At the PBEsol level, PtRu6Ta5 (No. 71) shows a frequency of the lowest Γ-point optical mode (negative values denote imaginary frequencies) of 75.89 cm⁻¹.
At the r2SCAN level, a neutral missing Sr atom (v_Sr) (next to 12 Sr) in Ca5Sr3 (No. 166) (32-atom cell) shows a mean outward displacement of first-shell atoms from the defect site of -0.006 Å and a maximum displacement of a host atom from its unrelaxed position of 0.074 Å.
At the PBEsol level, the (001) surface of V11Pt (Immm) (6.2 Å film) shows a DOS within ~0.2 eV of E_F of 1.531 states/eV per atom.
According to WC, a (100) film of RuSi2Ti2 (about 9 Å thick (on the ordered crystal's own axes)) has a DOS within ~0.2 eV of E_F of 0.702 states/eV per atom.
At the LDA level, a neutral In-on-Al antisite (In_Al) (site 2 of 4) in Al3InP4 (No. 115) (32-atom cell, from the pure elements) (remark: doubtful: it includes the strain energy of another functional's geometry) shows an E_f of 0.8 eV.
At the HSE06 level, a neutral Ga-on-Sb antisite in Ga4As3Sb (I-42m) (32-atom cell) shows a calculated maximum gap around the Fermi energy of 0.625 eV and a calculated electronic gap between occupied and empty levels of 0.000 eV. Experiment gives GaAs0.75Sb0.25 (alloy, F-43m) a band gap of 1.08 eV (film, 300 K, photoemission).
According to PBEsol, vanadium incorporated on the Si sublattice in sinoite (N2OSi2) (1 in 16) has a substitutional energy of 2.1 eV.
According to r2SCAN, Co2NiW (No. 123) (remark: doubtful: the average over energy may be far from the value at the Fermi level itself, and can even change the other way) has a DOS within ~0.4 eV of E_F of 0.802 states/eV per atom.
At the PBEsol level, a (111) film of IrRh3 (about 11 Å thick, with Pt for the outermost Ir) shows a DOS within ~0.2 eV of E_F of 1.346 states/eV per atom.
According to MGGAC, AlPt5 (No. 123) has a DOS within ~0.2 eV of E_F of 0.999 states/eV per atom.
According to MACE-MPA-0 (machine-learned potential), the (11-20) surface plane of Ag3Mg4Sn (No. 166) (9.5 Å film) has a specific surface energy of 0.6 J m-2.
At the PBEsol level, the (001) surface of rock-salt InSe (Fm-3m) (8.7 Å film) shows a DOS within ~0.2 eV of E_F of 0.391 states/eV per atom.
According to r2SCAN+D3(BJ), a neutral S vacancy (site 8 of 10) in W4MoS10 (R3m) (45-atom cell) has a mean outward displacement of first-shell atoms from the defect site of -0.052 Å and a maximum displacement of a host atom from its unrelaxed position of 0.055 Å.
According to r2SCAN, Ge incorporated on the O sublattice (Ge_O) in rock salt BaO (No. 225) (1 in 27) has a cell length a of 5.593 Å, an average distance from the dopant site to its 6 nearest neighbors of 3.062 Å and a relative variation of the volume per atom of 2.698 %.
According to HSE06, the (001) surface plane of Ca2Ni (No. 63) (11.9 Å film) has a DOS within ~0.2 eV of E_F of 0.605 states/eV per atom.
At the r2SCAN level, the (110) surface plane of AlCo2NiPt2 (No. 99) (7.6 Å film) (remark: doubtful) shows a DOS within ~0.2 eV of E_F of 0.711 states/eV per atom and a spin polarization near the Fermi level of -40.99 %.